[MACE-MPA-0 (machine-learned potential)] Cd2HgBe2S5 (R3m): heat of formation = -0.56 eV/atom
[r2SCAN+D3(BJ)] TiZr2S6 (C2/m): heat of formation = -1.77 eV/atom
[r2SCAN+SOC] TiNb2MoN4 (#25): heat of formation = -1.23 eV/atom
[PBEsol] NbTa2C2 (R-3m): heat of formation = -0.68 eV/atom